Relaxed structures from a DFT study of the reaction WOCl4* → WCl4* + O* on Si-terminated tetragonal WSi2(112) precovered with 12.1 O per nm²

They can include metastable forms and reference structures, such as a clean host or a free molecule. Learned potentials proposed many of the starting structures, and made any amorphous part.

A slab (O15Si60W24), relaxed in rev-vdW-DF2 with the first 48 atoms held:
99
Lattice="12.8777 0 0 -3.2607 9.6582 0 0 0 25" pbc="T T F"
Si 3.079 3.092 6
Si 9.518 3.092 6
Si -0.154 6.311 6
Si 6.285 6.311 6
Si 3.051 9.531 6
Si 9.49 9.531 6
Si 5.51 2.3 6.67
Si 11.949 2.3 6.67
Si 2.276 5.519 6.67
Si 8.715 5.519 6.67
Si -0.957 8.739 6.67
Si 5.482 8.739 6.67
W 1.479 1.485 7.322
W 7.918 1.485 7.322
W 4.685 4.705 7.322
W 11.124 4.705 7.322
W 1.451 7.924 7.322
W 7.89 7.924 7.322
Si 3.887 0.671 7.973
Si 10.326 0.671 7.973
Si 0.654 3.89 7.973
Si 7.093 3.89 7.973
Si 3.86 7.109 7.973
Si 10.299 7.109 7.973
Si 3.085 3.098 8.643
Si 9.524 3.098 8.643
Si -0.148 6.317 8.643
Si 6.29 6.317 8.643
Si 3.057 9.537 8.643
Si 9.496 9.537 8.643
W 5.493 2.283 9.294
W 11.932 2.283 9.294
W 2.26 5.503 9.294
W 8.699 5.503 9.294
W -0.973 8.722 9.294
W 5.465 8.722 9.294
Si 1.462 1.468 9.946
Si 7.901 1.468 9.946
Si 4.668 4.688 9.946
Si 11.107 4.688 9.946
Si 1.435 7.907 9.946
Si 7.874 7.907 9.946
Si 3.893 0.676 10.616
Si 10.332 0.676 10.616
Si 0.66 3.896 10.616
Si 7.099 3.896 10.616
Si 3.866 7.115 10.616
Si 10.304 7.115 10.616
W 3.091 3.09 11.217
W 9.498 3.101 11.204
W -0.131 6.285 11.195
W 6.29 6.328 11.245
W 3.067 9.525 11.188
W 9.488 9.558 11.321
Si 11.785 2.353 11.937
Si 5.476 2.324 12.036
Si 8.696 5.553 12.017
Si -0.937 8.707 12.018
Si 2.205 5.444 12.066
Si 5.392 8.655 12.107
Si 7.948 1.537 12.501
Si 4.801 4.706 12.482
Si 1.6 7.912 12.538
Si 1.647 1.449 12.568
Si 11.262 4.724 12.581
Si 8.024 7.986 12.671
W 4.01 0.597 13.12
W 0.677 3.776 13.211
W 7.155 3.904 13.175
W 3.833 7.013 13.239
W 10.437 7.055 13.151
W 10.192 0.663 13.255
Si -0.376 1.375 14.068
O 5.852 0.725 14.499
O -0.528 6.958 14.547
O 9.06 3.886 14.575
Si 5.696 8.694 14.74
Si -2.526 9.011 14.665
Si 8.918 2.217 14.75
Si 3.506 2.264 14.769
Si 6.975 5.76 14.861
O 3.301 5.995 14.949
Si 0.141 8.532 14.937
Si 2.954 8.778 14.942
O 2.308 3.402 14.995
Si 1.994 5.069 14.983
Si 9.675 5.465 14.97
O 5.929 7.025 14.957
Si 6.244 2.402 15.064
Si -0.431 5.323 15.086
O 6.364 4.279 15.242
O -1.237 9.101 15.739
O 4.735 2.587 15.81
O 8.316 6.039 15.779
O 1.557 8.36 15.813
O 4.396 8.927 15.784
O 7.67 2.063 15.871
O 11.009 5.115 15.915
O 0.873 5.393 16.155
